First-principles data

- lithium aluminum disulfide (LiAlS2) [I-42d]: r2SCAN total magnetic moment per atom 0.00 μB per atom
- CsAl(CO3)2 [R-3m]: HSE06 ε∞ 2.46, lowest optical phonon frequency at Γ -138 cm-1, max. Gamma-point phonon frequency (incl. LO/TO splitting) 1643 cm-1
- Ba2H3I [P-3m1]: PET-OMAD MLIP-predicted thermal pressure coefficient αK_T at 300 K 2.39 MPa/K
- tetragonal silver tantalate: r2SCAN electron band mass 0.46 m_0
- KBeBO3 [Cc]: r2SCAN+rVV10 static εr 6.3
- HgRa4 [I4/m]: anisotropic Eliashberg theory in PBEsol Tc (aniso. Eliashberg) 0.6 K
- Mo2CoP3 [P63/mmc]: r2SCAN ρ_calc 7.04 g/cm3, energy relative to the most stable decomposition products -1 meV/atom, cohesion energy 5.01 eV per atom, Fermi-level density of states 0.34 per eV per atom
- Ga2Li2Zn [R-3m]: r2SCAN spectral width of the hyperbolic region 0.00 eV, C* (CIE L*C*h) 8, L* colour parameter 88, CIELAB red–green component -1, b* 8, minimum ħω_p over polarizations 6.51 eV